Computed values

Compound & Method & Remark & Binding energy of the free neutral atom to the sheet (positive if bound) [eV] \\
\hline
isolated Hf adatom on an unsupported InSe monolayer & rev-vdW-DF2 & the same atoms are lower as another defect; not checked against measurements & 4.72 \\
an adatom of Bi on free-standing monolayer 2H-WS2 & r²SCAN+rVV10 & not checked against measurements & 0.28 \\
Pt adsorbed on free-standing single-layer 2H-MoSe2 & rev-vdW-DF2 & not checked against measurements & 2.96 \\
I adsorbed on free-standing single-layer 2H-MoS2 & r²SCAN+rVV10 & not checked against measurements & 0.57 \\
an adatom of Hf on free-standing monolayer 1T-SnS2 & DFT-HSE06 & depends on the cell's size; the same atoms are lower as another defect; not checked against measurements & 6.05 \\
an adatom of H on free-standing monolayer GeS (puckered) & rev-vdW-DF2 & not checked against measurements & 1.26 \\